DFT results

PBEsol on HSE06 geometries predicts that the vacancy-yttrium pair (V_N–Y_Al) in aluminium nitride (charge 0, spin 1/2, about Cs symmetry, nucleus: N with 4 Al at 1.87 to 1.90 Å, 3.68 Å from the atom with the most spin, mean of 2 alike) has an isotropic hyperfine parameter A_iso of ¹⁴N of 14.8 MHz, an axial part b of the ¹⁴N hyperfine interaction (A∥ = a_iso + 2b) of 1.80 MHz and a net spin within the atom's Voronoi cell of 0.042 electrons.